Simulation summary

crystal & symmetry & system & theory & remark & result \\
\hline
the gas-phase ligand exchange SiH2I2 + AlI3 → SiHI3 + AlHI2 & - & - & r²SCAN-D4//ωB97X-D3(BJ) & not checked against measurements & molar reaction enthalpy ΔrH at T = 298 K 64.5 kJ mol⁻¹ \\
gaseous PdH2 & - & name: palladium dihydride & binary-encounter-Bethe (BEB) theory on G0W0 levels//ωB97X-D3(BJ) & not checked against measurements; a species has a lower, rearranged form & total electron-impact ionization cross section at 10 eV 0.0698 Å²; total electron-impact ionization cross section at 12 eV 0.520 Å²; total electron-impact ionization cross section at 15 eV 1.64 Å²; total electron-impact ionization cross section at 20 eV 3.31 Å²; total electron-impact ionization cross section at 30 eV 5.34 Å²; total electron-impact ionization cross section at 50 eV 6.87 Å² \\
α-cristobalite SiO2(101) with a single-silanol density of 4.9 nm⁻² & - & band of the Si-O stretch of O bonded to Hf and Si (mixed with the Hf-O stretch of O bonded to Hf and Si; one mode per cell) at the reacting site after the step O-HfCl3* + tBuOH → O-HfCl2(OtBu)* + HCl (earlier: HfCl4 binds at O-H and loses Cl as HCl), cell area 1.6 nm² & rev-vdW-DF2 & the product may have lower forms & mean internuclear distance r of the bonds taking part in the stretch 1.624 angstrom \\
rutile GeO2 & - & gallium–arsenic complex (Ga_Ge–As_Ge), charge 0, atom: Ga with 6 O at 1.92 to 1.97 Å, part of the defect & PBEsol ΔSCF on r²SCAN geometries & such values missed their lab check, which had only other elements & Ga 2p core-level shift with respect to Ga_Ge in the -1 charge state 0.45 eV \\
cubic La2O3 & - & palladium dopant on a lanthanum site (Pd_La), lattice site of multiplicity 8 and Wyckoff letter a, bonded to 6 O, bond lengths averaging 2.45 Å & r²SCAN with HSE06 band edges & a further charge may be stable & maximum stable charge state 3 e; q_min (lowest stable charge state) -3 e \\
a-InGaZnO (In:Ga:Zn = 5:1:6) & - & O atom (bonded to 1 In and 3 Zn; 3.11 Å from the defect) at an O vacancy (charge +2; the missing O was bonded to 1 In, 1 Ga and 2 Zn; nearest metals Zn at 1.9 Å, Zn at 2.2 Å, Ga at 2.4 Å, In at 2.6 Å and Zn at 3.1 Å) & HSE06 on r²SCAN geometries & such values missed their lab check; a learned potential made the glass & ¹⁷O QCC (C_Q) -2.97 MHz \\
SiH3(NMe2) adsorbed on AlN(0001), with three F for every four top Al atoms & - & coverage 1.00 per nm², intact & ωB97M-V//r²SCAN+rVV10 & not checked against measurements; the slab has an unscreened polarization field; a bond of the surface opens & Ead (negative values indicate attraction to the surface) -2.11 eV \\
Si-N bond breaking by H2O at the Si(NH2)2-NH site of the silicon nitride ring model Si(NH2)2NH(SiH2NH)3 in water & - & associative pathway in pure water, 3 extra explicit H2O & ωB97M-V/SMD//B3LYP-D4 & this method missed its lab check & electronic complexation energy (reactant complex minus separated reactants) -42.3 kJ mol⁻¹; relative electronic energy of TS1 (Si–O bond forming, separated reactants = 0) 30.0 kJ mol⁻¹; electronic energy of intermediate 1 (adduct) referenced to the infinitely separated reactants -72.1 kJ mol⁻¹; electronic energy of the second saddle point (H transfer) relative to the separated-reactant asymptote -13.0 kJ mol⁻¹; electronic energy of the adduct intermediate IM2 with respect to the separated reactants -21.8 kJ mol⁻¹; third-step (H transfer) transition-state electronic energy relative to the reactants at infinite separation -14.1 kJ mol⁻¹ \\
a-InGaZnO (In:Ga:Zn = 1:4:1) & - & O atom (bonded to 3 Ga; 3.74 Å from the defect) at an O vacancy (charge 0; the missing O was bonded to 3 In and 1 Ga; nearest metals Ga at 1.6 Å, In at 1.8 Å, In at 2.6 Å, In at 2.7 Å and Ga at 3.2 Å) & r2SCAN meta-GGA & not checked against measurements; a learned potential made the glass; with the core hole its sign may differ & initial-state contribution to the O 1s binding energy shift from the average over O atoms in the defect-free film 0.30 eV; initial-state O 1s core-level shift (CLS) from the same atom's binding energy in the pristine structure 0.20 eV \\
BN & F-43m & C on B's site next to C on B's site, charge -1, spin 1/2, about C1 symmetry, nucleus: B with 4 N at 1.53 to 1.56 Å, 2.5 Å from the atom with the most spin & DD-PBE0 on HSE06 geometries & this charge is never the stable one & isotropic ¹¹B hyperfine coupling constant 16.7 MHz; dipolar hyperfine coupling T of ¹¹B (A∥ = a_iso + 2T) 1.73 MHz; integrated spin magnetization in the atom's Voronoi volume 0.013 electrons \\
gaseous CoF(iPr-amd) & - & name: (N,N'-diisopropylacetamidinato)fluorocobalt & G0W0@ωB97X-D3(BJ)//ωB97X-D3(BJ) & not checked against measurements & binding energy of the occupied level numbered 25 from the HOMO, degenerate sets counted once 13.6 eV; binding energy of the occupied level numbered 26 from the HOMO, degenerate sets counted once 13.7 eV; binding energy of the occupied level numbered 27 from the HOMO, degenerate sets counted once 13.8 eV; binding energy of the occupied level numbered 28 from the HOMO, degenerate sets counted once 13.9 eV; binding energy of the occupied level numbered 29 from the HOMO, degenerate sets counted once 13.9 eV; binding energy of the occupied level numbered 30 from the HOMO, degenerate sets counted once 14.3 eV \\
single In-for-Ta substitution 0.9 Å deep in the N-terminated ε-TaN(10-11) slab & - & off-site relaxation of In & RPBE on rescaled rev-vdW-DF2 geometries & the same calculation in rev-vdW-DF2 missed its lab check on pure metals; a host atom moved far off its site & E_form(In_Ta) with respect to InH3(g) − 3/2 H2(g) and solid Ta 0.10 eV; energy change on moving the impurity to this site from an equivalent site 3.3 Å below the surface -2.55 eV \\
pristine Ag(111) & - & ordered monolayer of the carboxylic acid C13H10O2 (R-COOH → RCOO* + ½ H2, R = biphenyl-4-yl), 3.47 × 10¹⁴ molecules/cm², 1 per cell & r²SCAN+rVV10 on rev-vdW-DF2 geometries & this kind of calculation missed its lab check; such changes were mostly too negative & change in work function after coating (Δφ) -0.33 eV \\
Si(100)-(2×1), with one NH2 and one H on each dimer, and every NH2 on the same side of the row & - & reacted RuO4 (split into ORu (on Si) and 3 × O (on Si)), coverage 0.85 per nm² & r²SCAN on r²SCAN+rVV10 geometries & other products may be lower & vacuum level (VL) shift due to the adsorbate, referenced to the adsorbate-free surface 0.03 eV \\
SiGe (F-43m) with O on 3.12% of the Si sites (7.3×10²⁰ cm⁻³) & - & ordered alloy, periodic array of neutral dopants, at the undoped r2SCAN lattice, site symmetry 3m, no spin-orbit coupling & TASK on r²SCAN geometries & not checked against measurements; another form is close in energy, and other methods may prefer it; other states lie between the host-like edges & computed ΔEg on doping (host-like band edges) 0.217 eV \\
reaction 2 MoOCl4(g) + 2/3 Si3H8(g) → MoSi2(s) + MoO2Cl2(g) + 3 Cl2(g) + 8/3 H2(g) & - & - & ωB97M-V with measured sublimation enthalpies and rev-vdW-DF2's formation energy of the solid & this method missed its lab check & reaction enthalpy ΔH at T = 298 K 2.55 eV \\